DFT results

## LaIr2 (Fd-3m), r2SCAN structure
PBEsol + Boltzmann transport with a constant relaxation time results
remark: the same calculation in r2SCAN missed its lab check on Hall coefficients for a constant mean free path
ordinary Hall coefficient R_0 in the weak-field limit at 295 K (negative for electron-like carriers): -6.08 ×10⁻¹⁰ m³/C

## hexagonal B2Re (P63/mmc, no. 194), DFT-r2SCAN optimised crystal structure
r2SCAN+SOC + Boltzmann transport with a constant relaxation time results
remark: the same calculation in r2SCAN missed its lab check on Hall coefficients for a constant mean free path; the mean Hall coefficient's sign depends on the scattering that is assumed; so anisotropic that a polycrystal's value can lie far from the mean
ordinary low-field Hall coefficient R_H for B ∥ a at 295 K (negative for electrons): 0.954 ×10⁻¹⁰ m³/C
low-field ordinary Hall coeff. (295 K, B ∥ c, n-type negative): -2.50 ×10⁻¹⁰ m³/C
295 K ordinary Hall coeff. (low field, avg. over directions, − for electrons, + for holes): -0.196 ×10⁻¹⁰ m³/C

## orthorhombic intermetallic Ca2MgPt2 (Immm, no. 71), r²SCAN geometry, a < b < c setting
PBEsol + Boltzmann transport with a constant relaxation time results
remark: the same calculation in r2SCAN missed its lab check on Hall coefficients for a constant mean free path; a component's sign depends on the scattering that is assumed
ordinary low-field Hall coefficient R_H for B ∥ a at 295 K (negative for electrons): 0.011 ×10⁻¹⁰ m³/C
weak-field ordinary Hall coefficient at 295 K with the magnetic field along the b axis: -1.16 ×10⁻¹⁰ m³/C
low-field ordinary Hall coeff. (295 K, B ∥ c, n-type negative): 0.298 ×10⁻¹⁰ m³/C
295 K ordinary Hall coeff. (low field, avg. over directions, − for electrons, + for holes): -0.283 ×10⁻¹⁰ m³/C

## tetragonal intermetallic Hf2Zn (I4/mmm, no. 139), DFT-r2SCAN optimised crystal structure
r2SCAN + Boltzmann transport with a constant relaxation time results
remark: this method missed its lab check on Hall coefficients for a constant mean free path
ordinary low-field Hall coefficient R_H for B ∥ a at 295 K (negative for electrons): -3.08 ×10⁻¹⁰ m³/C
low-field ordinary Hall coeff. (295 K, B ∥ c, n-type negative): -2.39 ×10⁻¹⁰ m³/C
295 K ordinary Hall coeff. (low field, avg. over directions, − for electrons, + for holes): -2.85 ×10⁻¹⁰ m³/C

## ZrPtAl (P-62m), r2SCAN structure
LAK + Boltzmann transport with a constant mean free path results
remark: the same calculation in r2SCAN missed its lab check; so anisotropic that a polycrystal's value can lie far from the mean
ordinary low-field Hall coefficient R_H for B ∥ a at 295 K (negative for electrons): 5.87 ×10⁻¹⁰ m³/C
low-field ordinary Hall coeff. (295 K, B ∥ c, n-type negative): 8.26 ×10⁻¹⁰ m³/C
295 K ordinary Hall coeff. (low field, avg. over directions, − for electrons, + for holes): 6.67 ×10⁻¹⁰ m³/C

## cubic intermetallic HfSn (P213, no. 198), DFT-r2SCAN optimised crystal structure
HSE06 + Boltzmann transport with a constant mean free path results
remark: the same calculation in r2SCAN missed its lab check; the lattice has imaginary phonons at 295 K in one or more functionals
ordinary Hall coefficient R_0 in the weak-field limit at 295 K (negative for electron-like carriers): 2.07 ×10⁻¹⁰ m³/C

## monoclinic rubidium copper sulfide Rb3Cu8S6 (C2/m, no. 12), crystal structure from r²SCAN, cell edges b, c, a in order of increasing length
PBEsol + Boltzmann transport with a constant mean free path results
remark: the same calculation in r2SCAN missed its lab check; so anisotropic that a polycrystal's value can lie far from the mean
295 K ordinary Hall coeff. (low field, avg. over directions, − for electrons, + for holes): -1.40 ×10⁻¹⁰ m³/C

## rock-salt LaSb, DFT-r2SCAN optimised crystal structure
r2SCAN+SOC + Boltzmann transport with a constant mean free path results
remark: the same calculation in r2SCAN missed its lab check; without dispersion, so weakly bound layers or chains may lie too far apart; its Fermi surface is small, so slight doping could change this greatly
ordinary Hall coefficient R_0 in the weak-field limit at 295 K (negative for electron-like carriers): -75.3 ×10⁻¹⁰ m³/C

## tetragonal lanthanum iridium germanide LaIrGe (I41md, no. 109), DFT-r2SCAN optimised crystal structure
LAK + Boltzmann transport with a constant relaxation time results
remark: the same calculation in r2SCAN missed its lab check on Hall coefficients for a constant mean free path
ordinary low-field Hall coefficient R_H for B ∥ a at 295 K (negative for electrons): 6.22 ×10⁻¹⁰ m³/C
low-field ordinary Hall coeff. (295 K, B ∥ c, n-type negative): -1.37 ×10⁻¹⁰ m³/C
295 K ordinary Hall coeff. (low field, avg. over directions, − for electrons, + for holes): 3.69 ×10⁻¹⁰ m³/C

## hexagonal intermetallic LuCd2 (P6/mmm, no. 191)
PBEsol + Boltzmann transport with electron-phonon scattering results
remark: the same calculation in r2SCAN missed its lab check on Hall coefficients for a constant mean free path; the lattice has imaginary phonons at 295 K in one or more functionals; the phonons aren't converged
ordinary low-field Hall coefficient R_H for B ∥ a at 295 K (negative for electrons): -1.27 ×10⁻¹⁰ m³/C
low-field ordinary Hall coeff. (295 K, B ∥ c, n-type negative): 2.85 ×10⁻¹⁰ m³/C
295 K ordinary Hall coeff. (low field, avg. over directions, − for electrons, + for holes): 0.104 ×10⁻¹⁰ m³/C

## tetragonal intermetallic Lu2Au2In (P4/mbm, no. 127), DFT-r2SCAN optimised crystal structure
HSE06 + Boltzmann transport with a constant relaxation time results
remark: the same calculation in r2SCAN missed its lab check on Hall coefficients for a constant mean free path; so anisotropic that a polycrystal's value can lie far from the mean
ordinary low-field Hall coefficient R_H for B ∥ a at 295 K (negative for electrons): 1.03 ×10⁻¹⁰ m³/C
low-field ordinary Hall coeff. (295 K, B ∥ c, n-type negative): -1.91 ×10⁻¹⁰ m³/C
295 K ordinary Hall coeff. (low field, avg. over directions, − for electrons, + for holes): 0.052 ×10⁻¹⁰ m³/C

## Heusler GaNi2Zr, DFT-r2SCAN optimised crystal structure
r2SCAN + Boltzmann transport with a constant mean free path results
remark: this method missed its lab check; the lattice has imaginary phonons at 295 K in one or more functionals; the mean Hall coefficient's sign depends on the scattering that is assumed; the bands' parts of the mean Hall coefficient nearly cancel, so unequal scattering could change even its sign
ordinary Hall coefficient R_0 in the weak-field limit at 295 K (negative for electron-like carriers): -0.128 ×10⁻¹⁰ m³/C

## L12 Mg3In (Pm-3m)
r2SCAN + Boltzmann transport with electron-phonon scattering results
remark: this method missed its lab check on Hall coefficients for a constant mean free path; the functionals disagree on the Hall coefficient's sign
ordinary Hall coefficient R_0 in the weak-field limit at 295 K (negative for electron-like carriers): 0.387 ×10⁻¹⁰ m³/C
phonon-limited Hall mobility μ_H at 295 K: 6.3 cm²/Vs

## La3Al11 (Immm), r2SCAN structure, axes a < b < c
HSE06 + Boltzmann transport with a constant mean free path results
remark: the same calculation in r2SCAN missed its lab check; the mean Hall coefficient's sign depends on the scattering that is assumed
ordinary low-field Hall coefficient R_H for B ∥ a at 295 K (negative for electrons): -3.64 ×10⁻¹⁰ m³/C
weak-field ordinary Hall coefficient at 295 K with the magnetic field along the b axis: -0.207 ×10⁻¹⁰ m³/C
low-field ordinary Hall coeff. (295 K, B ∥ c, n-type negative): 0.431 ×10⁻¹⁰ m³/C
295 K ordinary Hall coeff. (low field, avg. over directions, − for electrons, + for holes): -1.14 ×10⁻¹⁰ m³/C

## cubic lutetium nickel silicide Lu3Ni6Si2 (Im-3m, no. 229), DFT-r2SCAN optimised crystal structure
PBEsol + Boltzmann transport with a constant relaxation time results
remark: the same calculation in r2SCAN missed its lab check on Hall coefficients for a constant mean free path
ordinary Hall coefficient R_0 in the weak-field limit at 295 K (negative for electron-like carriers): -0.756 ×10⁻¹⁰ m³/C

## cubic intermetallic Li2RhIn (F-43m, no. 216), DFT-r2SCAN optimised crystal structure
LAK + Boltzmann transport with a constant mean free path results
remark: the same calculation in r2SCAN missed its lab check; the mean Hall coefficient's sign depends on the scattering that is assumed
ordinary Hall coefficient R_0 in the weak-field limit at 295 K (negative for electron-like carriers): -0.333 ×10⁻¹⁰ m³/C

## cubic scandium rhodium germanide Sc4Rh7Ge6 (Im-3m, no. 229), DFT-r2SCAN optimised crystal structure
HSE06 + Boltzmann transport with a constant relaxation time results
remark: the same calculation in r2SCAN missed its lab check on Hall coefficients for a constant mean free path
ordinary Hall coefficient R_0 in the weak-field limit at 295 K (negative for electron-like carriers): 0.792 ×10⁻¹⁰ m³/C

## Zr2PdSb3 (P-4m2), r2SCAN structure
HSE06 + Boltzmann transport with a constant mean free path results
remark: the same calculation in r2SCAN missed its lab check; a component's sign depends on the scattering that is assumed; so anisotropic that a polycrystal's value can lie far from the mean
ordinary low-field Hall coefficient R_H for B ∥ a at 295 K (negative for electrons): 7.14 ×10⁻¹⁰ m³/C
low-field ordinary Hall coeff. (295 K, B ∥ c, n-type negative): 0.509 ×10⁻¹⁰ m³/C
295 K ordinary Hall coeff. (low field, avg. over directions, − for electrons, + for holes): 4.93 ×10⁻¹⁰ m³/C

## orthorhombic intermetallic ScCd7 (Cmcm, no. 63), r2SCAN cell and atomic positions, with b > c > a
LAK + Boltzmann transport with a constant relaxation time results
remark: the same calculation in r2SCAN missed its lab check on Hall coefficients for a constant mean free path; the mean Hall coefficient's sign depends on the scattering that is assumed
ordinary low-field Hall coefficient R_H for B ∥ a at 295 K (negative for electrons): -2.05 ×10⁻¹⁰ m³/C
weak-field ordinary Hall coefficient at 295 K with the magnetic field along the b axis: -3.01 ×10⁻¹⁰ m³/C
low-field ordinary Hall coeff. (295 K, B ∥ c, n-type negative): -3.78 ×10⁻¹⁰ m³/C
295 K ordinary Hall coeff. (low field, avg. over directions, − for electrons, + for holes): -2.95 ×10⁻¹⁰ m³/C

## tetragonal B2Ir5Mg2Si (P4/mbm, no. 127), DFT-r2SCAN optimised crystal structure
r2SCAN + Boltzmann transport with a constant relaxation time results
remark: this method missed its lab check on Hall coefficients for a constant mean free path; the mean Hall coefficient's sign depends on the scattering that is assumed; so anisotropic that a polycrystal's value can lie far from the mean
ordinary low-field Hall coefficient R_H for B ∥ a at 295 K (negative for electrons): 3.50 ×10⁻¹⁰ m³/C
low-field ordinary Hall coeff. (295 K, B ∥ c, n-type negative): 2.23 ×10⁻¹⁰ m³/C
295 K ordinary Hall coeff. (low field, avg. over directions, − for electrons, + for holes): 3.08 ×10⁻¹⁰ m³/C

## hexagonal intermetallic Lu5In3 (P63/mcm, no. 193), DFT-r2SCAN optimised crystal structure
r2SCAN + Boltzmann transport with a constant relaxation time results
remark: this method missed its lab check on Hall coefficients for a constant mean free path; a lower, magnetic state may exist; a component's sign depends on the scattering that is assumed
ordinary low-field Hall coefficient R_H for B ∥ a at 295 K (negative for electrons): -1.58 ×10⁻¹⁰ m³/C
low-field ordinary Hall coeff. (295 K, B ∥ c, n-type negative): 4.25 ×10⁻¹⁰ m³/C
295 K ordinary Hall coeff. (low field, avg. over directions, − for electrons, + for holes): 0.360 ×10⁻¹⁰ m³/C

## orthorhombic yttrium nickel germanide YNiGe3 (Cmmm, no. 65), r2SCAN cell and atomic positions, with b > c > a
r2SCAN + Boltzmann transport with a constant relaxation time results
remark: this method missed its lab check on Hall coefficients for a constant mean free path; a component's sign depends on the scattering that is assumed; so anisotropic that a polycrystal's value can lie far from the mean
ordinary low-field Hall coefficient R_H for B ∥ a at 295 K (negative for electrons): 1.75 ×10⁻¹⁰ m³/C
weak-field ordinary Hall coefficient at 295 K with the magnetic field along the b axis: 2.47 ×10⁻¹⁰ m³/C
low-field ordinary Hall coeff. (295 K, B ∥ c, n-type negative): 0.489 ×10⁻¹⁰ m³/C
295 K ordinary Hall coeff. (low field, avg. over directions, − for electrons, + for holes): 1.57 ×10⁻¹⁰ m³/C

## Nb, DFT-r2SCAN optimised crystal structure
r2SCAN+SOC + Boltzmann transport with a constant relaxation time results
remark: the same calculation in r2SCAN missed its lab check on Hall coefficients for a constant mean free path
ordinary Hall coefficient R_0 in the weak-field limit at 295 K (negative for electron-like carriers): 0.789 ×10⁻¹⁰ m³/C

## hexagonal intermetallic Hf5Sn4 (P63/mcm, no. 193), DFT-r2SCAN optimised crystal structure
PBEsol + Boltzmann transport with a constant mean free path results
remark: the same calculation in r2SCAN missed its lab check; so anisotropic that a polycrystal's value can lie far from the mean
ordinary low-field Hall coefficient R_H for B ∥ a at 295 K (negative for electrons): 3.51 ×10⁻¹⁰ m³/C
low-field ordinary Hall coeff. (295 K, B ∥ c, n-type negative): 2.72 ×10⁻¹⁰ m³/C
295 K ordinary Hall coeff. (low field, avg. over directions, − for electrons, + for holes): 3.25 ×10⁻¹⁰ m³/C